Calculations on Al on Si's site next to Ga on Si's site in diamond cubic Si [Fd-3m] (net spin 1 μB at charge -1 and 0 μB at charge -2) with HISS (remark: the pair isn't bound at some charges) yield a mass-weighted displacement ΔQ between the charge states (-1/-2) of 1.65 amu^½ Å and a largest displacement of an atom between the charge states (-1/-2) of 0.14 Å. With r²SCAN, we obtain for a C-on-O substitution in ferroelectric orthorhombic HfO₂ (on the O site with 4 Hf neighbours at a mean 2.18 Å, net spin 0 μB at charge +4 and 1 μB at charge +3, in a metastable form at charge +4) (remark: it has rearranged away from the named sites) a mass-weighted displacement ΔQ between the charge states (+4/+3) of 3.42 amu^½ Å and a largest displacement of an atom between the charge states (+4/+3) of 0.20 Å. Calculations on a vanadium-on-Al substitution in rhombohedral LaAlO₃ (net spin 0 μB at charge +2 and 1 μB at charge +1) with HSE06 yield a mass-weighted displacement ΔQ between the charge states (+2/+1) of 1.61 amu^½ Å and a largest displacement of an atom between the charge states (+2/+1) of 0.09 Å. With HISS, we obtain for a Bi-on-Y substitution in cubic Y₂O₃ (on the Y site with 6 O neighbours at a mean 2.28 Å, net spin 1 μB at charge -1 and 0 μB at charge -2, in a metastable form at charge -1) (remark: one charge is never the lowest (negative U)) a mass-weighted displacement ΔQ between the charge states (-1/-2) of 4.23 amu^½ Å and a largest displacement of an atom between the charge states (-1/-2) of 0.26 Å. Calculations on a Pd-on-Sn substitution in rutile SnO₂ [P4₂/mnm, tetragonal] (net spin 0 μB at charge 0 and 1 μB at charge -1) with HISS yield a mass-weighted displacement ΔQ between the charge states (0/-1) of 1.68 amu^½ Å and a largest displacement of an atom between the charge states (0/-1) of 0.20 Å. With DD-r²SCAN, we obtain for Co on C's site in C [Fd-3m] (net spin 0 μB at charge +1 and 1 μB at charge 0) a mass-weighted displacement ΔQ between the charge states (+1/0) of 0.97 amu^½ Å and a largest displacement of an atom between the charge states (+1/0) of 0.10 Å. Calculations on a Rh-on-Ti substitution in rutile (TiO₂) (net spin 1 μB at charge 0 and 0 μB at charge -1) with DD-r²SCAN (remark: depends on the cell's size) yield a mass-weighted displacement ΔQ between the charge states (0/-1) of 1.60 amu^½ Å and a largest displacement of an atom between the charge states (0/-1) of 0.06 Å. With DD-r²SCAN, we obtain for a B-on-Be substitution in wurtzite BeO (net spin 0 μB at charge -1 and 1 μB at charge -2) (remark: it has rearranged away from the named sites; one charge is never the lowest (negative U)) a mass-weighted displacement ΔQ between the charge states (-1/-2) of 3.99 amu^½ Å and a largest displacement of an atom between the charge states (-1/-2) of 0.61 Å. With DD-r²SCAN, we obtain for a Mg-on-Al substitution next to H in an interstitial position in α-Al₂O₃ (net spin 0 μB at charge 0 and 1 μB at charge -1, in a metastable form at charge 0) (remark: one charge is never the lowest (negative U)) a mass-weighted displacement ΔQ between the charge states (0/-1) of 2.23 amu^½ Å and a largest displacement of an atom between the charge states (0/-1) of 1.03 Å. With DD-r²SCAN, we obtain for a La-on-Zr substitution in m-ZrO₂ (net spin 2 μB at charge +1 and 1 μB at charge 0) (remark: the same atoms are lower as another defect) a mass-weighted displacement ΔQ between the charge states (+1/0) of 2.50 amu^½ Å and a largest displacement of an atom between the charge states (+1/0) of 0.35 Å. Calculations on S on O's site next to a vacancy of Ga in beta-Ga2O3 [C2/m] (on the Ga site with 4 O neighbours at a mean 1.84 Å and the O site with 3 Ga neighbours at a mean 1.87 Å, net spin 0 μB at charge +3 and 1 μB at charge +2) with HISS (remark: it has rearranged away from the named sites; the same atoms are lower as another defect; one charge is never the lowest (negative U)) yield a mass-weighted displacement ΔQ between the charge states (+3/+2) of 5.71 amu^½ Å and a largest displacement of an atom between the charge states (+3/+2) of 0.60 Å. With r²SCAN, we obtain for Ni on Ti's site in tetragonal SrTiO3 [I4/mcm] (net spin 1 μB at charge -1 and 2 μB at charge -2) (remark: one charge is never the lowest (negative U); depends on the cell's size; may include a distortion of the host itself) a mass-weighted displacement ΔQ between the charge states (-1/-2) of 2.31 amu^½ Å and a largest displacement of an atom between the charge states (-1/-2) of 0.16 Å.